Computed values

Compound, Space group, Case, Method, Result
(110) Tm3B2N4 surface, Immm, -, "PET-MAD, on a structure that it relaxed and DFT didn't", nitrogen adatom adsorption energy E_ad predicted by an ML potential on its own relaxed structure -3.07 eV
(111) Cu3Au-type Ir3Ti surface, -, -, "learned potential, on a structure that it relaxed and DFT didn't", nitrogen adatom adsorption energy E_ad predicted by an ML potential on its own relaxed structure -0.72 eV; oxygen adatom adsorption energy E_ad predicted by an ML potential on its own relaxed structure -0.34 eV; adsorption energy of N relative to that of O from a machine-learned potential (structures relaxed with the same potential) -0.38 eV
RuB, P-6m2, (11-21) surface, "learned potential, on a structure that it relaxed and DFT didn't", nitrogen adatom adsorption energy E_ad predicted by an ML potential on its own relaxed structure -0.43 eV; oxygen adatom adsorption energy E_ad predicted by an ML potential on its own relaxed structure -0.54 eV; adsorption energy of N relative to that of O from a machine-learned potential (structures relaxed with the same potential) 0.11 eV
ZrCoP, Pnma, (210) surface, "learned potential, on a structure that it relaxed and DFT didn't", nitrogen adatom adsorption energy E_ad predicted by an ML potential on its own relaxed structure -0.29 eV